First-principles data

bare Ag(111) surface, ordered monolayer of the thiol C6HF5S (R-SH → RS* + ½ H2, R = pentafluorophenyl), 3.97 molecules per nm², 2 per cell by optB88-vdW on rev-vdW-DF2 geometries (remark: not checked against measurements; without the metal adatoms that real thiolates bind) → reaction energy per molecule (from the uncoated surface and the gas, negative if favourable) -1.14 eV
bare C54-TiSi2(001), O atom (bonded to C, and to Ti of the surface) of intact adsorbed COS, coverage 0.64 per nm² by r²SCAN on r²SCAN+rVV10 geometries (remark: the thin slab distorts; the surface is metastable, as it has a lower form; partly dissociated, with a bond stretched by over 18%) → Bader charge of O (ground state) -1.16 e, Bader charge of O (with the core hole, counting its charge) -0.74 e, adsorbate's gain of Bader electrons with the core hole (which overstates the charge transfer) 0.75
HfO2 (Pca21), Ta on Hf's site, charge -2, spin 1/2, about C1 symmetry, nucleus: O with 2 Hf at 2.03 to 2.10 Å and 1 Ta at 2.08 Å, 2.08 Å from the atom with the most spin by DD-PBE0 on HSE06 geometries (remark: this charge is never the stable one; the electron may be partly the host's own) → isotropic ¹⁷O hyperfine coupling a -1.50 MHz, axial ¹⁷O hyperfine coupling b (A∥ = a + 2b) -4.77 MHz, quadrupole coupling eQVzz/h of ¹⁷O 2.63 MHz, net spin on the atom (in its Voronoi cell) 0.044 electrons
(101)-oriented α-cristobalite SiO2 with a single-silanol surface concentration of 4.9 × 10¹⁴ cm⁻², O atom (in C4H12NO3Si; bonded to O and C) of the adsorbed product of the step O-SiMe2(NMe2)* + O3 → O-SiMe(NMe2)(OOOMe)* (earlier: SiMe2(NMe2)2 binds at O-H and loses NMe2 as HNMe2), coverage 0.61 per nm² by r²SCAN ΔSCF on r²SCAN+rVV10 geometries (remark: not checked against measurements; the product may have lower forms; less sure, as electrons probably drifted into a level that the hole pulls down) → core-level O 1s binding-energy shift (relative to O bonded to O in gaseous O3) -2.31 eV, final-state (screening) part of the O 1s shift (relative to O bonded to O in gaseous O3) -1.42 eV
Bi interstitial in a-Ni60Nb40, relaxed from the largest voids, mean over sites by RPBE on r²SCAN geometries (remark: the same calculation in r2SCAN missed its lab check; a learned potential made the glass; some hops end in hardly any well; single hops understate the barrier to diffusion) → barrier of the easiest single hop 1.40 eV
amorphous mixed oxide of indium, gallium and zinc in the atomic proportions 5:1:6, O atom (neighbours Zn at 1.95 Å (which has 4 O), Zn at 2.07 Å (3 O), In at 2.24 Å (5 O), In at 2.30 Å (6 O); 2.66 Å from the defect) at an O vacancy with one H 2.7 Å away (charge 0; as H on metal; the missing O was bonded to 1 In and 3 Zn; the metals nearest to the vacant site are Zn at 1.9 Å, Zn at 2.0 Å, In at 2.2 Å, Zn at 2.2 Å and Zn at 3.1 Å) by r2SCAN (remark: a learned potential made the glass; it may ionize in a larger cell; this form is never the stable one in HSE06) → net s spin on the atom (in its PAW sphere) 0.004 electrons, net p spin on the atom (in its PAW sphere) 0.023 electrons
C interstitial near the SiO2/4H-SiC(1-100) interface, 1.0 Å into the amorphous SiO2 from interface 2, bonded to 1 C + 3 Si at charge +2, bonded to 1 C + 2 Si at charge -2 by r2SCAN (remark: one site in one model; includes a wider rearrangement of the stack; the defect moves or rebonds away from this site; not converged with the cell's size; its depth differs with its charge; the same calculation in HSE06 missed its lab check) → effective correlation energy U (charge +1) -0.32 eV, effective correlation energy U (charge -1) -0.28 eV
the reaction Co(Me-amd)2* → Co(CH3NC(CH3)NCH2)(Me-amd)* + H* on Co/Si-terminated CoSi(100) precovered with 2.6 N(CH3)2 per nm², 1.56 nm² cell, Me-amd: N,N'-dimethylacetamidinate by harmonic transition-state theory on r²SCAN+rVV10//rev-vdW-DF2 (remark: the same calculation in rev-vdW-DF2 missed its lab check on clean surfaces' barriers; the energy of spin polarization is rev-vdW-DF2's; the slab's lower magnetic state isn't used; may be too fast, as any rise to the separated fragments isn't counted; may be bound too weakly, as this method favours another spin) → log10 of the forward rate constant in s⁻¹ (200 °C) 6.8, log10 of the forward rate constant in s⁻¹ (300 °C) 8.0, log10 of the forward rate constant in s⁻¹ (400 °C) 8.8
a Si dangling bond (backed by two Si and one O) near the interface of SiO2 on Si0.75Ge0.25(001) strained to Si, 0.7 Å into the Si0.75Ge0.25 from interface 2, total charge +1, reaction: Si-H → bare Si + H on a nearby anion by HSE06 (remark: one path at one site in one model; this method missed its lab check) → reverse barrier 0.03 eV
ferroelectric LiNbO3, Hf atom occupying a Nb lattice site (HfNb), with the pure elements as reservoirs by HSE06 (remark: a hybrid suits this metal reservoir poorly; not checked against measurements) → formation energy with Fermi level at valence band top (charge +1) -0.76 eV
polar o-phase (Pca21) Hf0.5Zr0.5O2 (101) film with 8 layers of metal ions and vacuum on both sides, polar axis c, Hf and Zr in alternate planes, at +1.5% biaxial strain, with 1 × (OH⁻ added on the positive face and H⁺ added on the negative face) per 38 Å² cell by LDA on r²SCAN+rVV10 geometries (remark: not checked against measurements; the bare film is only metastable) → energy change from the bare film (per pair of charges put on the faces, taking up H2O, negative if favorable) -2.845 eV
Si(111), with one OH on each top Si atom, ordered monolayer of the aminosilane C8H21NSi (O-H* + R-SiMe2(NMe2) → O-SiMe2R* + HNMe2, R = butyl), 2.61 molecules per nm², 1 per cell by rev-vdW-DF2 (remark: this kind of calculation missed its lab check; such changes were mostly too negative) → change in work function on coating (the step in the vacuum level, with no band bending) -0.18 eV
amorphous In-Ga-Zn oxide (In:Ga:Zn = 2:1:2), O atom (bonded to 2 In and 1 Ga; 3.81 Å from the defect) at interstitial H (charge -1; as a hydroxyl; nearest metals Zn at 2.6 Å, Zn at 2.7 Å, In at 2.7 Å, Ga at 3.0 Å and Zn at 3.2 Å) by r2SCAN (remark: not checked against measurements; a learned potential made the glass; it may ionize in a larger cell; metals trap two of the electrons, and in HSE06 such forms are almost never as stable as charge +1; includes a lasting rearrangement of the glass; without the cell's charged background, about 0.2 eV higher per unit of positive charge; with the core hole its sign may differ) → initial-state O 1s binding-energy shift (relative to its element's mean in the defect-free film) 0.06 eV, initial-state O 1s binding-energy shift (relative to the same atom without the defect) 0.04 eV
gaseous Se(NH2)(NEt2), name: amido(diethylamido)selenium by ωB97X-D3(BJ) → Hirshfeld charge on the Se atom 0.15 e, Hirshfeld charge on the amido ligand -0.06 e, Hirshfeld charge on the diethylamido ligand -0.09 e
a-InGaZnO4 (cooling rate 270 K/ps), In atom (bonded to 5 O; 3.80 Å from the defect) at an O vacancy with one H 2.3 Å away (charge -1; as H on metal; the missing O was bonded to 2 In and 2 Zn; the metals nearest to the vacant site are Zn at 1.6 Å, In at 1.8 Å, Zn at 1.9 Å, In at 2.3 Å and Ga at 3.4 Å) by HSE06 on r²SCAN geometries (remark: such values missed their lab check, which had only other elements; a learned potential made the glass; it may ionize in a larger cell; metals trap two of the electrons, and in HSE06 such forms are almost never as stable as charge +1) → quadrupole coupling C_Q of ¹¹⁵In 330 MHz
wurtzite AlN (P63mc), defect pair of a Li atom occupying an Al lattice site and a Sc atom occupying an Al lattice site (LiAl–ScAl), charge 0, spin 1, about Cs symmetry, nucleus: N with 4 Al at 1.88 to 1.90 Å, 2.92 Å from the atom with the most spin, mean of 2 alike by HSE06 → principal ¹⁴N hyperfine value (smallest in size) 0.19 MHz, principal ¹⁴N hyperfine value (middle in size) 0.20 MHz, principal ¹⁴N hyperfine value (largest in size) 3.63 MHz, core-polarization part of the isotropic ¹⁴N hyperfine coupling -1.05 MHz
bare TiN(100), O atom (bonded to C, and to Ti of the surface; one of 2 alike) of intact adsorbed RuCpEt(CO)2, coverage 0.86 per nm² by r²SCAN on r²SCAN+rVV10 geometries → Bader charge of O (ground state) -1.24 e, Bader charge of O (with the core hole, counting its charge) -0.78 e, adsorbate's gain of Bader electrons with the core hole (which overstates the charge transfer) 0.72, range of the initial-state O 1s shifts over the like atoms (highest less lowest) 0.09 eV
Co (P63/mmc), F trapped at a vacancy, ferromagnetic, F next to 9 Co by RPBE → Bader charge of F -0.71 e, Bader volume of F 9.3 Å³, magnetic moment of F 0.12 μB, change in total magnetic moment from the perfect crystal -0.5 μB
ScBr3 adsorbed on Al/Sc-terminated Al3Sc(111) precovered with 10.3 H per nm², 1.16 nm² cell by RPBE//rev-vdW-DF2 (remark: the same calculation in rev-vdW-DF2 missed its lab check on clean surfaces) → adsorption energy (negative if bound) -1.33 eV, change in adsorption energy from the clean surface (positive if weaker) 0.64 eV
amorphous mixed oxide of indium, gallium and zinc in the atomic proportions 1:2:1, O atom (bonded to 1 In and 2 Ga at 1.81 to 2.18 Å), defect-free, quenched sample 6 by HSE06 on r²SCAN geometries (remark: such values missed their lab check; a learned potential made the glass) → quadrupole coupling C_Q of ¹⁷O 5.02 MHz
Be-Zr co-doped h-BN-like AlN (16.7% Be, 16.7% Zr of cation sites), constrained to be planar, stress-free, one quasi-random Al32Be8Zr8N48 cell by r²SCAN+rVV10 (remark: not checked against measurements) → energy relative to the wurtzite phase 168.9 meV per formula unit
F-terminated Ge(100)-(2×1) (one F per dimer atom), etch step (*Ge)2(*GeF)GeF + MeOH(g) → (*Ge)2(*GeF)Ge(OCH3) + HF(g) (MeOH replacing F), 1.28 nm² cell by r²SCAN+rVV10 (remark: this method missed its lab check on barriers) → activation barrier (from the adsorbed state) 0.43 eV, transition-state energy (relative to the separated reactants) -0.37 eV, reverse barrier (from the adsorbed products) 0.35 eV, overall barrier (largest rise from any state to a later one, desorption included) 0.78 eV
gaseous RhCp(PH3), name: (cyclopentadienyl)(phosphine)rhodium by G0W0@ωB97X-D3(BJ)//ωB97X-D3(BJ) (remark: not checked against measurements; a ground state's spin is unsure) → binding energy of occupied level 1 (counted from the highest, with levels of like energy grouped) 6.5 eV, binding energy of occupied level 2 (counted from the highest, with levels of like energy grouped) 6.8 eV, binding energy of occupied level 3 (counted from the highest, with levels of like energy grouped) 7.5 eV, binding energy of occupied level 4 (counted from the highest, with levels of like energy grouped) 8.1 eV, binding energy of occupied level 5 (counted from the highest, with levels of like energy grouped) 8.4 eV, binding energy of occupied level 6 (counted from the highest, with levels of like energy grouped) 8.7 eV
N2H4(a) + I(a) → NH2NH(a) + HI(a) step on a β-Mo2N(001) slab with both Mo and N in the terminating layer by r²SCAN+rVV10//rev-vdW-DF2 (remark: the same calculation in rev-vdW-DF2 missed its lab check) → activation barrier from the separately adsorbed reactants 2.17 eV